Computed values

- amorphous In-Zn-O with In:Zn = 5:1, O atom (of a hydroxyl; neighbours Zn at 2.04 Å (which has 5 O), In at 2.23 Å (5 O), In at 2.36 Å (6 O); H at 0.992 Å; 0.99 Å from the defect) at interstitial H (charge +1; as a hydroxyl; nearest metals Zn at 2.4 Å, In at 2.6 Å, Zn at 2.7 Å, In at 2.7 Å and In at 2.8 Å): LAK with a full core hole on r²SCAN geometries (remark: such values missed their lab check; a learned potential made the glass) chemical shift of the O K absorption edge onset vs. the same atom with the defect absent 2.27 eV, O K-edge absorption centroid shift relative to the same atom without the defect 0.81 eV
- amorphous In-Zn-O with In:Zn = 1:2, O atom (neighbours Zn at 2.04 Å (which has 4 O), In at 2.06 Å (4 O), In at 2.13 Å (4 O); 1.87 Å from the defect) at an O vacancy (charge +2; the missing O was bonded to 4 In; nearest metals In at 2.1 Å, In at 2.2 Å, In at 2.4 Å, In at 2.8 Å and Zn at 3.0 Å): LAK with a full core hole on r²SCAN geometries (remark: such values missed their lab check; a learned potential made the glass; includes a lasting rearrangement of the glass) chemical shift of the O K absorption edge onset vs. the same atom with the defect absent -0.63 eV, O K-edge absorption centroid shift relative to the same atom without the defect 0.15 eV